DFT results

1. tetragonal Ta2VPd9 in P4/mmm, neutral Vac_Ta center, pure-element reservoirs, 24-atom supercell: PBEsol (remark: not the ground state) formation energy 1.10 eV
2. orthorhombic LiCa5Zn5Sn in Imm2: PBEsol crystal density 4.004 g/cm³, average nearest-neighbor distance ⟨dNN⟩ 2.926 Å, cell parameter a 4.995 Å, unit cell dimension b 15.15 Å, cell length c 7.155 Å, average distance between Ca and its 14 nearest neighbours 3.317 Å
3. tetragonal Y5Au4Al in P4/mmm: PBEsol bulk modulus K 89 GPa
4. tetragonal Ba4LaO5 in I4, N_O center (next to 5 Ba and 1 La), 1-in-15 replacement: r2SCAN+SOC N(E) within ~0.4 eV of EF 0.182 states/eV per atom